{"compound": "F30In4Li2NaRh5", "space_group": "#147", "method": "r²SCAN", "total magnetic moment per atom [Bohr magnetons per atom]": 0.00}
{"compound": "ordered GaSe0.75S0.25", "space_group": "#186", "method": "the study of doping limits (r²SCAN+rVV10, against HSE06's band edges)", "p-type Fermi level limit above E_v [eV]": -0.98}
{"compound": "Ba4Cd4Ge19", "space_group": "I-43m", "method": "r²SCAN", "volume [Å³ per atom]": 24.6}
{"compound": "Li13N12Zn11", "space_group": "#1", "system": "(011) face", "method": "PBEsol", "E_surf [J m-2]": 0.83}
{"compound": "HgO7Zn6", "space_group": "#4", "method": "r²SCAN+rVV10", "volume [Å³ per atom]": 12.3}
{"compound": "LuO2Rb", "space_group": "#166", "method": "an optimally tuned hybrid (PBE-based, with a spin-orbit correction)", "calculated E_g,dir − E_g,fund (OT hybrid functional) [eV]": 0.12}
{"compound": "Na2Sr4(O2)5", "space_group": "P21/c", "method": "r²SCAN", "ΔE_f [eV per atom]": -1.86}
{"compound": "AgGaMg3Te5", "space_group": "#20", "method": "HSE06", "calculated E_g^dir [eV]": 2.23, "calculated band-gap energy (incl. SOC) [eV]": 1.99}
{"compound": "SrLa5W2O12Cl5", "space_group": "P-1", "system": "(010) surface", "method": "r²SCAN", "adsorption energy of intact H2 (r²SCAN) [eV]": -0.10}
{"compound": "Mo2SiW", "space_group": "#131", "method": "vdW-DF-cx", "total magnetic moment per atom [Bohr magnetons per atom]": 0.00}
{"compound": "AsB3P2", "space_group": "#156", "method": "r²SCAN", "total magnetic moment per atom [Bohr magnetons per atom]": 0.00}
{"compound": "B2Be3N2O3", "space_group": "#160", "system": "(10-11) face", "method": "r²SCAN", "remark": "may be polar", "E_surf [J m-2]": 2.07}
{"compound": "Nb5As6", "space_group": "P-6m2", "method": "r²SCAN", "total magnetic moment per atom [Bohr magnetons per atom]": 0.00}
{"compound": "ScB3O6", "space_group": "P63/m", "method": "r²SCAN", "⟨γ⟩_Wulff [J m-2]": 0.62, "fractional area of the dominant set of symmetry-equivalent faces on the Wulff polyhedron [%]": 62, "flatness of the crystal's equilibrium form": 1.63, "elongation of the Wulff shape": 1, "sphericity Ψ of the equilibrium particle shape": 0.89, "ΔE_f (5 nm particle) [eV per atom]": -2.782}
{"compound": "Zn2Ta2Mo3N8", "space_group": "Cmcm", "method": "r²SCAN", "ΔE_f [eV per atom]": -0.74}
{"compound": "Gd7LuSi6O24", "space_group": "R3", "method": "HSE06", "remark": "the magnetic order is undecided", "maximum local moment m_max [μB]": 6.89, "μ_0M [T]": 0.17, "lowest energy among non-FM spin configurations, referenced to FM [meV per magnetic atom]": 0.0}